TiNb2 (1 0 0) surface (I4/mmm), 11.4 Å film by HSE06 → density of states within about 0.2 eV of the Fermi level 0.960 states/eV per atom
CoCr2Se4 (C2/m), (001) surface, 16.3 Å film by PBEsol → work function 4.8 eV